baddeleyite-type hafnium oxide, Nb-O pair (Nb(Hf)–Oᵢ), most stable configuration of each charge state; HSE06 hybrid DFT (remark: the supercell may bias an open shell's anisotropy; not checked against measurements); ΔE_form at ε_vol = -1.5% (hydrostatic), q = -2, EF at VBM 42 meV; ΔE_form at ε_vol = +1.5% (hydrostatic), q = -2, EF at VBM 3 meV; E_form(ε_biax = -2%) − E_form(ε_biax = 0), (001) plane, q = -2, EF = EV 19 meV; E_form(ε_biax = +2%) − E_form(ε_biax = 0), (001) plane, q = -2, EF = EV 76 meV; change in defect formation energy at -1% strain under uniaxial stress along [100], charge state -2, Fermi level at the VBM -3 meV; change in defect formation energy at +1% strain under uniaxial stress along [100], charge state -2, Fermi level at the VBM 15 meV